First-principles data

Within rev-vdW-DF2, CH3C(C)CH2 on the (110) surface of tungsten is found to have a minimum adsorbate–surface C–W distance of 2.09 Å, a minimum adsorbate–surface H–W distance of 2.03 Å, a longest C–C bond in the adsorbed species of 1.50 Å and a largest C-H bond length inside the adsorbate of 1.16 Å.